Computed values

La2I5 in P21/m
functional: r2SCAN+rVV10
highest magnetic moment on any atom: 0.20 μ_B
spontaneous magnetization: 0.04 T
energy change from FM to the most stable non-FM ordering: 0.0 meV per magnetic atom

PdSb2F12 in R-3
functional: r2SCAN+rVV10
remark: the magnetic order is undecided
highest magnetic moment on any atom: 1.46 μ_B
spontaneous magnetization: 0.00 T
energy change from FM to the most stable non-FM ordering: 0.0 meV per magnetic atom

UBeAl in C2/m
functional: r2SCAN meta-GGA
highest magnetic moment on any atom: 1.53 μ_B
spontaneous magnetization: 0.00 T
absolute spin polarisation at the Fermi level: 0.0 %
energy change from FM to the most stable non-FM ordering: -11 meV per magnetic atom

orthorhombic CeAgSi$_{2}$ in Cmcm
functional: DFT (PBE)
highest magnetic moment on any atom: 0.43 μ_B
spontaneous magnetization: 0.07 T
absolute spin polarisation at the Fermi level: 41 %
energy change from FM to the most stable non-FM ordering: 0.0 meV per magnetic atom